Simulation summary

* Mn3Si in Fm-3m, +1% uniaxial strain along [111], other dimensions held: DFT-LDA net magnetic moment μ 0.35 μ_B/atom
* Co4AgFe in Pmm2: EAM (force field) G_VRH 41.11 GPa, VRH Young's modulus 112.7 GPa, Voigt-Reuss-Hill Poisson ratio ν_VRH 0.371, longitudinal wave velocity of the polycrystalline aggregate 4.740 km s⁻¹, vt (polycrystal) 2.145 km s⁻¹, elastic-constant Debye temperature TD 311.3 K
* Ti5C4N in Immm: MACE-MPA-0 (machine-learned potential) lowest optical phonon frequency at Γ (imaginary shown as negative) 188.5 cm⁻¹
* ordered InTe₀.₅Se₀.₅, 2D form: DFT (r2SCAN) mean 2D Young's modulus 48.72 N/m